Simulation summary

compound  space group  system  theory  remark  result  experiment
Heusler SnCo₂Ti  -  neutral Sn antisite on the Ti site, 32-atom simulation cell, with respect to the elemental phases  MACE-MPA-0 (machine-learned potential)  -  defect formation enthalpy ΔH_f 2.33 eV  -
tetragonal Mg₄BaSi₃  P4/mmm  neutral Mg self-interstitial, simulation box of 32 atoms  PBE  -  electronic density of states near the Fermi level (within about 0.4 eV) 0.224 states/eV per atom  -
monoclinic Pt₂SnS₃Se₃  Cm  two-dimensional crystal, 1-layer-thick film  PBE+D3(BJ)  -  formation energy per atom -0.31 eV per atom  -
cubic VGaSr₂O₆  Fm3̄m  neutral vanadium vacancy defect, 40-atom simulation cell, with respect to the elemental phases  PBE  -  defect formation enthalpy ΔH_f 14.41 eV  -
orthorhombic MoWS₄  Pmmn  two-dimensional crystal, layer count 2  r2SCAN+rVV10  -  electron affinity (EA) 4.20 eV  -
w-BN  P63mc  Ge substituting for B, 1 in 18  mBJ  -  calculated largest spacing between adjacent energy levels near the Fermi level 6.197 eV; calculated energy of the lowest unoccupied state relative to the highest occupied state 0.000 eV  undoped BN (phase not stated): band gap 6.4 eV (300 K, indirect)
hexagonal Hf₃As₂S₃(101̄0) surface  P6̄2m  12.4 Å thick film  PBE  -  nearest-neighbor distance averaged over all atoms 2.493 Å; slab thickness between the outermost nuclei 10.67 Å; minimum nearest-neighbour distance 2.300 Å  -
trigonal Au₂MgSiO₄  P3̄m1  -  PBE  doubtful: the average over energy may be far from the value at the Fermi level itself, and can even change the other way  electronic density of states near the Fermi level (within about 0.4 eV) 0.533 states/eV per atom  -